formula	system	functional	remark	Ga 2p3/2 binding energy (referenced to the vacuum level of the adsorbate-free surface, calibrated to one measured line) [eV]
bare β-Ga2O3(010)	surface Ga atom (bonded to 4 O; level with the adsorbate-free surface's top heavy atom; one of 2 alike) beside intact adsorbed HCOOH, coverage 0.73 per nm²	r2SCAN ΔSCF on r2SCAN+rVV10 geometries	its lab check passed, but had no case like this; the surface is metastable, as it has a lower form; its calibration, in a metal, may not carry over; at best metastable, as a reacted form is lower; a bond of the surface opens	1123.18
pristine In0.5Ga0.5As (110) facet	surface Ga atom (bonded to 3 As, and to O of the adsorbate; 0.6 Å below the adsorbate-free surface's top heavy atom) beside intact adsorbed H2O2, θ = 0.69 nm⁻²	r2SCAN ΔSCF on r2SCAN+rVV10 geometries	its lab check passed, but had no case like this; the alloy is an ordered stand-in; its calibration, in a metal, may not carry over; at best metastable, as a reacted form is lower	1121.94
pristine GaAs (110) facet	surface Ga atom (bonded to 3 As, and to As of the adsorbate; 0.5 Å below the adsorbate-free surface's top heavy atom) beside intact adsorbed AsH3, θ = 0.74 nm⁻²	r2SCAN ΔSCF on r2SCAN+rVV10 geometries	its lab check passed, but had no case like this; its calibration, in a metal, may not carry over	1121.98
pristine GaN (10-10) facet	surface Ga atom (bonded to 4 N, and to Al of the adsorbate; 1.1 Å below the adsorbate-free surface's top heavy atom) beside reacted AlMe2(OiPr) (split into C4H10AlO (on Ga and N) and CH3 (on Ga)), θ = 1.01 nm⁻²	PBEsol ΔSCF on r2SCAN+rVV10 geometries	its lab check passed, but had no case like this; its calibration, in a metal, may not carry over; other products may be lower	1121.66